Q: What does r2SCAN+rVV10 give for a slab model of the tetragonal Hf$_{0.5}$Zr$_{0.5}$O$_2$ (100) surface (P42/nmc, free-standing, 8 cation layers) (layered order with alternate Hf and Zr planes, 3.6 × 3.6 × 5.2 Å reference cell for indices, 1×2 in-plane repeat, no surface passivation) (remark: not checked against measurements; it may have no barrier to the lower form; only metastable)?
A: The mean bond length in cation plane 1 from the higher-E$_{vac}$ surface is 2.121 Å, the mean bond length in cation plane 2 from the higher-E$_{vac}$ surface is 2.136 Å, the mean bond length in cation plane 3 from the higher-E$_{vac}$ surface is 2.168 Å, the mean bond length in cation plane 4 from the higher-E$_{vac}$ surface is 2.147 Å, the mean bond length in cation plane 5 from the higher-E$_{vac}$ surface is 2.154 Å and the mean bond length in cation plane 6 from the higher-E$_{vac}$ surface is 2.141 Å.